First-principles data

Q: What does r2SCAN+rVV10 give for Al_5 on TiN(111):F, with F in all sites of the next N layer (lowest form found, unreacted with the surface) (remark: this method missed its lab check; the intact adatom is only metastable; a larger cell may hold a lower, longer shape; rests on an intact structure that is metastable against reacting with the surface; an idealized termination)?
A: The Eb/n relative to isolated adatoms (positive = attractive) is 0.90 eV and the reaction energy for cluster(N) → cluster(N−1) + isolated adatom, all adsorbed is 1.81 eV.

Task: estimate the r2SCAN-D4//ωB97X-D3(BJ) result for the gas-phase dissociative electron attachment e⁻ + W(CO)5(PMe3) → W(CO)4(PMe3)⁻ + CO (remark: not checked against measurements).
Answer: thermochemical reaction threshold ΔE(0 K) 0.38 eV

Task: estimate the r2SCAN with HSE06 band edges result for Se at the O position in hafnon (HfO4Si) (in the growth that favours it most, with chemical potentials relative to the elements of 0 eV for Se and -3.5 eV for O) (remark: an unsure finite-size correction; not checked against measurements).
Answer: defect formation energy ΔHD,q (q = +6, EF = EV) -6.03 eV, defect formation energy ΔHD,q (q = +5, EF = EV) -4.86 eV and defect formation energy ΔHD,q (q = +4, EF = EV) -3.52 eV

Q: What does HSE give for Cr at the B position in c-BP (charge -1) (remark: from a small supercell, whose images affect the defect strongly)?
A: The direction-independent on-site spring constant k of chromium is 26.3 eV/Å².

Q: What does HSE give for C on N's site next to Mg on Si's site in β-Si3N4 (P63/m) (charge 0, spin 1/2, on the N site with 3 Si at a mean 1.73 Å, about C1 symmetry, nucleus: Si with 4 N at 1.63 to 1.99 Å, 2.9 Å from the atom with the most spin)?
A: The net spin within the atom's Voronoi cell is 0.020 electrons, the site-projected net spin of s character (PAW sphere) is 0.004 electrons, the local p-channel spin population (PAW-sphere projection) is 0.011 electrons and the integrated d spin density inside the atomic PAW sphere is 0.001 electrons.

Task: estimate the harmonic transition-state theory on rev-vdW-DF2 result for loss of the cyclic C(CHCH3)CHCHCHCHCH ligand from adsorbed Ru(cyclo-C(CHCH3)CHCHCHCHCH) to the Ru(10-11) surface, leaving Ru* (remark: this method missed its lab check on barriers; an adsorbate's ring lies on the surface, and has nearly left its metal; close to its periodic image, so may depend on the cell's size).
Answer: decadic logarithm of the forward rate coefficient in s⁻¹ at 200 °C 0.9, decadic logarithm of the forward rate coefficient in s⁻¹ at 300 °C 2.9 and decadic logarithm of the forward rate coefficient in s⁻¹ at 400 °C 4.3

Q: What does r2SCAN ΔSCF on r2SCAN+rVV10 geometries give for a C atom (in a molecule with no bond to the surface; bonded to 2 H and 2 C) of intact adsorbed EtCOOH on α-cristobalite SiO2(101) surface with 2.4 OSi(CH3)3 and 2.4 OH groups per nm² (coverage 0.61 per nm²) (remark: its lab check passed, but had no case like this; one of several forms of this termination; at best metastable, as a reacted form is lower)?
A: The C 1s BE (vs. E_vac of the adsorbate-free surface, one-point calibration to experiment) is 290.44 eV.

Q: What does r²SCAN give for diffusion of the pair of substitutional Mo and a vacancy on Al sites along the Σ5 (310)[001] symmetric tilt grain boundary in CsCl-type IrAl (remark: not checked against measurements; not relaxed in its magnetic state)?
A: The segregation energy relative to the same defect in bulk IrAl (negative = favourable) is -1.48 eV.

Task: estimate the TASK result for a C vacancy near the interface of nitrided SiO2 on the polar faces of 4H-SiC (3.8 Å into the 4H-SiC from interface 1, the Si face, (0001), of 4H-SiC against nitrided SiO2, at a site bonded to 4 Si) (remark: one site in one model; the same calculation in HSE06 missed its lab check).
Answer: +2/+1 trap level above the valence band edge of 4H-SiC 1.17 eV, +1/0 trap level above the valence band edge of 4H-SiC 1.33 eV and 0/-2 trap level above the valence band edge of 4H-SiC 2.18 eV

Task: estimate the one-shot HSE06 on r2SCAN+rVV10 orbitals and geometries result for a free-standing (101) film of 8 cation layers cut from non-polar orthorhombic (Pbcn) HfO2 (indexed on a 4.9 × 5.7 × 5.2 Å cell, with 2 H2O taken up on each face per 41 Å² cell) (remark: not checked against measurements; the bare film is only metastable; sensitive to the arrangement of H).
Answer: ionization potential change ΔI compared with the bare slab (bulk valence band top to vacuum level, both faces averaged) -0.10 eV

Task: estimate the GGA-PBEsol result for interstitial S at the ⟨100⟩ edge dislocation in Ta (Im-3m) (Burgers vector ⟨100⟩, line along ⟨011⟩, glide plane (011), one defect per 9.3 Å of line).
Answer: dNN(S) at the dislocation core 2.46 angstrom, net charge of S at the dislocation core from Löwdin population analysis 0.12 e, distance of the lowest-energy site from the dislocation core centre 1.2 angstrom and excess Voronoi volume of its most stable site in the clean dislocation core 12.6 %

Task: estimate the DD-PBE0 on HSE06 geometries result for a complex of a monovacancy and a substitutional Bi impurity in diamond-cubic Ge (at the measured lattice, charge 0, spin 1/2, about Cs symmetry, nucleus: Bi with 3 Ge at 2.76 to 2.77 Å, part of the defect, 3.28 Å from the atom with the most spin) (remark: probably depends on the cell's size; sensitive to the k-mesh).
Answer: net spin within the atom's Voronoi cell 0.004 electrons

Q: What does r²SCAN give for La on Pt's site at the top of the slip by 1/6[11-2] on (111) in Pt (Fm-3m) (remark: not checked against measurements)?
A: The E_seg at the site nearest the fault plane, negative for binding is -0.540 eV and the change in fault energy per 1% of sites, estimated for a dilute random solid solution is -32.3 mJ/m².

Task: estimate the DD-r2SCAN result for a complex of Ti at the Zr position and Mg at the Zr position in baddeleyite (O2Zr) (in its lowest form at each charge) (remark: not checked against measurements).
Answer: lowest principal value of the force dipole tensor at defect charge q = -2, Fermi level at the top of the valence band (positive when it dilates the crystal) -12.7 eV, middle of the three eigenvalues of the elastic dipole P, charge state q = -2, Fermi level pinned at the VBM, P > 0 for expansion -5.0 eV and largest eigenvalue of the defect force-dipole tensor at charge -2, with the Fermi level at the valence band edge (positive when the defect expands the lattice) 0.3 eV

Q: What does ωB97M-V//ωB97X-D3(BJ) give for the abstraction Zn(CH3)2(g) + NH2(g) → Zn(CH2)(CH3)(g) + NH3(g)?
A: The Eckart transmission coefficient for the highest-energy transition state at 100 °C is 8.3, the Eckart transmission coefficient for the highest-energy transition state at 200 °C is 3.6, the Eckart transmission coefficient for the highest-energy transition state at 300 °C is 2.4 and the Eckart transmission coefficient for the highest-energy transition state at 400 °C is 1.9.

Task: estimate the GGA-PBEsol result for the band of the symmetric Si-C stretch of CH3 bonded to Si (mixed with the Al-O stretch of O bonded to three Al and Si; one mode per cell) at the reacting site after the step SiMe3(NMe2) → SiMe3* + NMe2* on pristine α-Al2O3(0001) (1.4 nm² cell) (remark: other bonds also changed, which the equation doesn't show; the product may have lower forms).
Answer: d_avg of the bonds involved in the stretching mode 1.865 angstrom

Task: estimate the r²SCAN result for Cl substituting for Ni at the coincidence interface of Si-terminated NiSi2(111) with N-terminated TiN(111) (substituting for Ni 1.2 Å from the interface plane, one solute atom per 0.88 nm², matched at 7:12 surface cells, rotated by 10.9°, TiN strained by -2.8% and -2.8%) (remark: not checked against measurements; an idealized interface, with no sites tried inside the TiN; the solute relaxes over 1 Å off that site).
Answer: E_seg vs. substitutional solute in bulk NiSi2 (E_seg < 0: segregation favored) -3.46 eV

Task: estimate the r2SCAN+rVV10 result for the band of the antisymmetric Mo-O stretch of O bonded to Mo (mixed with the Si-O stretch of O bonded to Mo and Si; one mode per cell) at the reacting site after the step O-H* + MoO2Cl2 → O-MoO2Cl* + HCl on OH/4H-SiC(0001) (1 ML, Si on-top sites) (1.0 nm² cell) (remark: an idealized termination; the product may have lower forms).
Answer: harmonic normal-mode frequency 986 cm⁻¹ and harmonic wavenumber with deuterium substituted for hydrogen 988 cm⁻¹

Task: estimate the r²SCAN result for an H atom (neighbours Ga at 1.62 Å (which has 3 O), Zn at 2.09 Å (3 O), In at 2.30 Å (5 O); nearest O at 2.63 and 2.71 Å) at an O vacancy holding one H (charge 0; as H on metal; the missing O was bonded to 2 In, 1 Ga and 1 Zn; nearest metals Ga at 1.8 Å, Zn at 2.0 Å, In at 2.3 Å, In at 3.6 Å and In at 3.7 Å) in a-InGaZnO4 cooled at a rate of 270 × 10¹² K/s (remark: not checked against measurements; a learned potential made the glass; this form is never the stable one in HSE06).
Answer: ¹H isotropic hyperfine coupling constant 4.1 MHz, principal ¹H hyperfine coupling constant of least magnitude 3.2 MHz, ¹H HFCC (intermediate-magnitude principal component) 3.5 MHz and principal ¹H hyperfine coupling constant of greatest magnitude 5.5 MHz

Task: estimate the optB88-vdW//rev-vdW-DF2 result for the reaction Mo((CH3)3CN)2(N(CH3)2)2* → Mo((CH3)3CN)(N(CH3)2)2* + (CH3)3CN* on Si-terminated tetragonal MoSi2(112) precovered with 4.8 H per nm² (1.65 nm² cell) (remark: the same calculation in rev-vdW-DF2 missed its lab check on clean surfaces' barriers; the clean surface was searched harder than the layer; the clean surface's value is doubtful).
Answer: ΔEa,app (covered − clean), with gas-phase reference states 0.17 eV

Task: estimate the rev-vdW-DF2 result for the band of the Si-O stretch of O bonded to three La and Si (mixed with the rock of CH3 bonded to Si; skeletal bend at La bonded to six O; the lower in wavenumber of 2 such; one mode per cell) at the reacting site after the step SiMe3(NMe2) → SiMe3* + NMe2* on bare hexagonal La2O3(0001) (1.2 nm² cell) (remark: the product may have lower forms).
Answer: d_avg of the bonds involved in the stretching mode 1.672 angstrom

Task: estimate the binary-encounter-Bethe (BEB) theory on G0W0 levels//ωB97X-D3(BJ) result for gaseous BF(NH2)2 (name: diaminofluoroborane) (remark: not checked against measurements).
Answer: total EI cross section (70 eV) 8.02 Å², total EI cross section (100 eV) 8.11 Å², total EI cross section (200 eV) 6.82 Å², total EI cross section (500 eV) 4.20 Å² and total EI cross section (1000 eV) 2.60 Å²

Q: What does r2SCAN+rVV10 give for a C atom (bonded to 3 H, and to 3 Mo of the surface) of intact adsorbed CH3 on clean (110) surface of molybdenum (coverage 0.89 per nm²)?
A: The shortest C–H bond length is 1.11 angstrom, the max. C-H bond distance is 1.12 angstrom, the shortest C–Mo bond length to the surface is 2.28 angstrom, the C-Mo bond length to surface (max) is 2.43 angstrom and the height z (z = 0 at the top heavy atom of the adsorbate-free surface) is 1.8 angstrom.

Task: estimate the HSE06-D3(BJ)//r2SCAN+rVV10 with a CCSD(T) cluster correction result for the reaction GeCl3* + H* → GeCl2* + HCl(g) (elimination from an adsorbed fragment; the group's Cl leaves with the other site's H, and its Ge atom bonds to that site) at two bonded surface atoms (Ge-GeCl3 and Ge-H) on Si(110) with all other surface sites terminated by H (1.25 nm² cell) (remark: not checked against measurements; the saddle may be that of another motion).
Answer: activation energy 2.19 eV, backward activation energy from the adsorbed product complex 0.31 eV and overall Ea (max. rise from any state to a later state, incl. desorption) 2.19 eV

Q: What does DD-r2SCAN give for a complex of Ga at the Mg position and Ga at the Mg position in rock-salt MgO (in its lowest form at each charge) (remark: the pair may not be bound; not checked against measurements)?
A: The lowest principal value of the force dipole tensor at defect charge q = +2, Fermi level at the top of the valence band (positive when it dilates the crystal) is -0.5 eV, the middle of the three eigenvalues of the elastic dipole P, charge state q = +2, Fermi level pinned at the VBM, P > 0 for expansion is -0.3 eV and the largest eigenvalue of the defect force-dipole tensor at charge +2, with the Fermi level at the valence band edge (positive when the defect expands the lattice) is 0.5 eV.

Task: estimate the r2SCAN+rVV10 result for a shorted capacitor of tetragonal (P4mm) PbTiO3 (001) between Cr(001) electrodes (16 cation planes thick, ending in TiO2 below and PbO above, bcc Cr strained to fit the film, abrupt single-domain model, polarized away from the top interface, planes counted from the interface that the polarization points away from) (remark: not checked against measurements).
Answer: plane-resolved DOS at E = EF in cation plane no. 7 0.0027 per eV per cation, plane-resolved DOS at E = EF in cation plane no. 8 0.23 per eV per cation, plane-resolved DOS at E = EF in cation plane no. 9 0.0030 per eV per cation, plane-resolved DOS at E = EF in cation plane no. 10 0.29 per eV per cation, plane-resolved DOS at E = EF in cation plane no. 11 0.0043 per eV per cation and plane-resolved DOS at E = EF in cation plane no. 12 0.43 per eV per cation

Task: estimate the r2SCAN with HSE06 band edges result for La at the Zn position in ordered Mg0.125Zn0.875Se (F-43m) (an ordered alloy, on the 4b site with 4 Se neighbours at a mean 2.47 Å) (remark: this method missed its lab check).
Answer: upper limit of the stable charge-state range 1 e and lowest charge state that is stable 0.00 e

Q: What does r2SCAN on HSE06 geometries give for Co at the Hf position in ordered Hf0.5Zr0.5O2 (Pc) (polar orthorhombic phase, Hf and Zr in alternate (001) planes, charge -1, spin 2, about C1 symmetry, nucleus: Co with 6 O at 1.86 to 2.22 Å, part of the defect and with the most spin) (remark: not checked against measurements)?
A: The cobalt-59 electric quadrupole coupling constant eQV_zz/h is 157 MHz.

Q: What does rev-vdW-DF2 give for SiHI2* on Si-terminated Mo3Si(110) precovered by PF3* at 3.7 nm⁻² (1.35 nm² cell) (remark: the layer rearranges into a higher form than its reference, and a lower one may exist; an adsorbed state may be short-lived)?
A: The shortest I–Mo bond length between adsorbate and surface is 2.98 angstrom, the shortest I–Si bond length between adsorbate and surface is 3.09 angstrom, the shortest Si–Mo bond length between adsorbate and surface is 2.51 angstrom, the largest I-Si bond length inside the adsorbate is 2.71 angstrom and the intramolecular Si–H bond length of the adsorbed species is 1.49 angstrom.

Task: estimate the r2SCAN+rVV10 result for Nd-doped anatase TiO2 with 2 Nd substituting for Ti and 1 oxygen vacancy per 16 formula units (lowest arrangement found, stress-free, space group P1, the ideal anatase cell's axes a ≤ b) (remark: not checked against measurements; the anatase cell is partly reconstructed; an anion lies between two sites, so this means little; functionals give different space groups; includes local shifts around the defects).
Answer: mean polar off-centring of titanium along the a axis 0.005 angstrom, average polar displacement of Ti along b 0.019 angstrom and average polar displacement of Ti along c 0.036 angstrom

Task: estimate the ωB97M-V/SMD//B3LYP-D4 result for Ti-O bond breaking by HF2⁻(aq) in TiO2 modeled as a TiF3-OTi(OH)3 cluster (3 further explicit waters, etchant at 1 mol/L, a path on which the metal first binds the new group) (remark: this method missed its lab check; includes the metal's uptake of water; the metal may hold too few waters; forms with a further bridge, which can be much lower, were left out).
Answer: relative Gibbs energy of IM3 (bond unbroken, new non-aqua ligand on the metal center, separated reactants = 0, 25 °C) -99.3 kJ/mol

Q: What does DFT-LDA give for rocksalt MgO with 2 substitutional Sc_Mg and 1 V_Mg per 16 f.u. (lowest arrangement found, stress-free, space group Fmm2, pseudocubic axes a ≤ b ≤ c) (remark: the same calculation in PBEsol on the r2SCAN+rVV10 structure missed its lab check)?
A: The electronic dielectric constant along a is 3.39, the b-axis optical permittivity is 3.39 and the ε^∞_cc is 3.39.